tetragonal Au5Cu6Pd [P4/mmm] was studied in r2SCAN, where its E_form equals -0.05 eV per atom.